GaVO3 (Pnma); r2SCAN+U; quadrupole coupling size (V) 5.81 MHz; highest NQR line (V) 1.18 MHz
C14H14O7Zn (P21); r2SCAN+rVV10; energy of formation -0.49 eV/atom